DFT results

crystal  symmetry  method  remark  energy of mixing ΔE_mix (reference states: Sn₂Si₂CGe₃ and Pb₂Si₂CGe₃, both in space group Cm) [meV/atom]
SnPbSi₂CGe₃  Cm  LAK  doubtful: it includes the strain energy of another functional's geometry  22.84